DFT results

Compound & Symmetry & Case & Theory & Remark & Binding energy of interstitial sulfur to the vacancy excluding ZPE (positive for attraction) [eV] & Zero-point-corrected vacancy binding energy E$_{bind}$ of interstitial S (ZPE from r2SCAN, positive when binding is favorable) [eV] \\
\hline
molybdenum hemicarbide & Pbcn, no. 60 & S bound to the Mo vacancy, S adjacent to 4 Mo and 2 C, with off-site displacement of host C & RPBE on rescaled r2SCAN geometries & not checked against measurements; the lowest interstitial has a host atom off its site, which may take a high barrier to reach; in the undisturbed crystal it would dissolve less, bind to vacancies more strongly and perhaps move faster & 2.78 & 2.80 \\